1. polar orthorhombic (Pca21) ZrO2 with La on 6.25% of the cation sites and compensating vacancies on 1.56% of the O sites, (111) film at +1% biaxial strain, one quasi-random Zr30La2O63 cell, lowest unconstrained path found for polarization reversal in 32 formula units: DFT (PBEsol) (remark: not checked against measurements) polarization switching barrier 35.1 meV per formula unit
2. Si(110), with one F on each top Si atom, etch step H(g) → H (on the site's own Si), with the surface's Si-Si parted (the first reaction of H• near the Si-Si back bond of (*Si)(*SiF)SiF2; once the site has reacted with 1 F2), 1.25 nm² cell: r2SCAN+rVV10 (remark: its k-points omit Γ, so the gap may be too wide) E_HOMO − E_vac of the slab before reaction -7.08 eV, lowest unoccupied level of the slab relative to the vacuum level before reaction -5.07 eV
3. aqueous [Ag(NO3)2(H2O)2]⁻ ion, roughly seesaw, singlet, ligand bound by 2 O; ligand, in any protonation state: nitrate: ωB97M-V/SMD//B3LYP-D4 with no outer waters partial charge on Ag from IAO population analysis 0.76 e, IAO ligand charge q(NO3), mean per ligand -0.88 e, ⟨q_IAO⟩ of the H₂O ligands 0.01 e, highest IAO charge on any H atom 0.422 e
4. zinc selenide, P_Se defect, charge -1, atom: Zn with 1 P at 2.28 Å and 3 Se at 2.50 Å, 2.3 Å from the defect: r2SCAN ΔSCF (remark: such values missed their lab check, which had only other elements) binding-energy shift of the Zn 2p photoemission peak from its position in the defect-free material -0.75 eV, initial-state contribution to the Zn 2p core-level shift relative to the perfect crystal -0.62 eV, ΔEB(Zn 2p) due to final-state effects (vs. the pristine host) -0.13 eV